Simulation summary

3C-SiC (space group F-43m), Ir on C's site, charge +1, no free-carrier scattering, 1e20 defects/cm³ by PBEsol (partly with r²SCAN force constants) + T-matrix and Boltzmann transport (remark: the same calculation in r2SCAN missed its lab check on dopants that give free carriers; the defect's scattering is probably a little low; from a small supercell, whose images affect the defect strongly) -> lattice thermal conductivity at 200 K 185 W/(m K), lattice thermal conductivity at 400 K 134 W/(m K), lattice thermal conductivity at 600 K 103 W/(m K)
ZrO2 (space group Pca21), W on Zr's site by HSE (remark: spin-orbit coupling matters here, and is left out; less sure for a partly filled d or f shell; a charge may not be stable; the carriers may be the host's own; the host's gap may be too narrow) -> transition level above valence band (-3/-4) 5.38 eV, transition level below conduction band (-3/-4) 0.15 eV
α-cristobalite SiO2(101) with 4.9 single silanols per nm², band of the torsion of OH bonded to Si (one mode per cell) at the reacting site after the step O-H* + SiMe2(NMe2)2 → O-SiMe2(NMe2)* + HNMe2, 1.6 nm² cell by r²SCAN+rVV10 (remark: not checked against measurements; the product may have lower forms) -> infrared intensity (per cell, field normal to the surface) 8.7 km/mol
amorphous In-Ga-Zn oxide (In:Ga:Zn = 1:2:1), Zn atom (neighbours O at 1.94, 1.97, 2.00, 2.17 and 2.35 Å; nearest metal Zn at 2.89 Å; 2.35 Å from the defect) at interstitial H (charge 0; as unbonded H; nearest metals Zn at 2.3 Å, Ga at 2.5 Å, Zn at 2.7 Å, Ga at 2.7 Å and In at 2.7 Å) by LAK on r²SCAN geometries (remark: a learned potential made the glass; this form is never the stable one in HSE06) -> net s spin on the atom (in its PAW sphere) -0.005 electrons, net p spin on the atom (in its PAW sphere) -0.004 electrons, net d spin on the atom (in its PAW sphere) 0.004 electrons